First-principles data

mBEEF run on Sc6Mg2O (Fm-3m) finished: formation energy = -0.69 eV/atom
DFT-PBEsol run on Al3GaP3Sb (Pmm2) finished: volume = 22.3 Å³/atom
DFT-r2SCAN run on Al5N2P2As (R3m), -1% uniaxial strain along [1-100] (remark: without LO-TO splitting) finished: highest zone-center phonon = 725 cm-1
DFT (LDA) run on GeSi4C5 (I-4) (remark: doubtful: it includes the strain energy of another functional's geometry) finished: formation energy = -0.13 eV/atom
DFT-PBEsol run on Cd2BeTe3 (Cc) finished: density = 5.797 g/cm³, mean distance to the nearest neighbour = 2.557 Å, lattice constant a = 7.538 Å, lattice constant b = 13.20 Å, lattice constant c = 7.490 Å, β of the conventional cell = 108.6 °
rVV10 run on Ge3La2S6 (R3m) finished: density of states within about 0.4 eV of the Fermi level = 0.296 states/eV per atom, shear modulus (Hill average) = 15.42 GPa, Young's modulus (Hill average) = 39.67 GPa, elastic constant C11 = 62.67 GPa, elastic constant C12 = 27.47 GPa, elastic constant C13 = 17.33 GPa
HISS+SOC run on Li3Te (Pm-3m) finished: density of states within about 0.2 eV of the Fermi level = 0.139 states/eV per atom
DFT-PBEsol run on Ga6HfZr (P4/mmm) (remark: doubtful) finished: density of states within about 0.2 eV of the Fermi level = 0.465 states/eV per atom
DFT-PBEsol run on SnAlAgS4 (I-4), +0.8% (001) biaxial strain finished: lowest optical phonon at the zone centre (negative if imaginary) = 57.67 cm⁻¹, mean electronic relative permittivity = 6.811, long-wavelength refractive index (mean over directions) = 2.610, birefringence (extraordinary less ordinary index) = -0.056
EV93 run on CdBa2O3 (P-3m1) finished: mean electronic relative permittivity = 4.662, long-wavelength refractive index (mean over directions) = 2.159, birefringence (extraordinary less ordinary index) = -0.063
DFT-PBEsol run on BeCd2SeTe2 (Imm2) finished: bulk modulus = 50 GPa
DFT-r2SCAN run on NiIr2Sc3 (Cmmm) finished: formation energy = -0.93 eV/atom
DFT-HSE06 run on MoYN3 (Pmc21) finished: calculated band gap = 1.97 eV
DFT-r2SCAN run on YLaGeSe (R3m) (remark: doubtful) finished: resistivity from phonons at 300 K (in the basal plane) = 63.56 μΩ cm, resistivity from phonons at 300 K (along c) = 76.58 μΩ cm, electron-phonon coupling constant λ = 0.125, electrons' mean free path at 300 K = 15.63 nm
DFT-PBEsol run on Li3AsSe4 (P-43m) finished: formation energy = -0.63 eV/atom
DFT-r2SCAN run on La2GeSi (Amm2) finished: volume = 26.5 Å³/atom
HSE03 run on CaNiIn2 (Cmcm) finished: calculated band gap = 0.00 eV
CHGNet 0.3.0 (machine-learned potential) run on ErAuCu4 (F-43m), +2.4% biaxial strain in the (001) plane finished: volume = 15.1 Å³/atom
DFT-r2SCAN run on Al5Pd (I4/mcm) finished: resistivity at 300 K = 16.6 μΩ cm
DFT-r2SCAN run on Ga3AlS4Te2 (Cm) finished: volume = 26.0 Å³/atom
vdW-DF3-opt1 run on P4SeS (P-1) (remark: doubtful: it includes the strain energy of another functional's geometry) finished: formation energy = -0.02 eV/atom
DFT-PBEsol run on Na4KI5 (R-3m) finished: volume = 34.7 Å³/atom
AM05 run on chalcopyrite CuGaTe2 (I-42d) finished: lowest optical phonon at the zone centre (negative if imaginary) = 56.46 cm⁻¹
PET-OMat-S+D3(BJ) (machine-learned potential) run on AlInP2 (P3m1), P = 2 GPa finished: volume = 22.2 Å³/atom
DFT (LDA) run on B4P2AsSb (P-4m2) finished: volume = 13.2 Å³/atom
DD-PBE0 run on Zn2HgCd5S8 (P3m1), at the lattice parameters of Cd5HgZn2Se8 finished: calculated smallest direct gap = 1.541 eV
PET-MAD-S 1.6 (machine-learned potential) run on In4GaP2As3 (Imm2) finished: formation energy = -0.38 eV/atom
r²SCAN+D3(BJ)-ATM run on SnGe2SiTe8 (P-4) (remark: without LO-TO splitting) finished: highest zone-center phonon = 369 cm-1
DFT-r2SCAN run on Cs3ClBr2 (P-3m1) finished: formation energy = -2.15 eV/atom
vdW-DF3-opt2 run on Zn3BeSe3Te (R3m) finished: volume = 22.8 Å³/atom
DFT (LDA) run on Pb4Se3Te (R-3m) finished: calculated band gap = 0.36 eV
DFT-r2SCAN run on ZnGeO3 ilmenite, +3% (11-20) biaxial strain (remark: doubtful: a label or description may not fit the structure that was computed; without LO-TO splitting) finished: highest zone-center phonon = 713 cm-1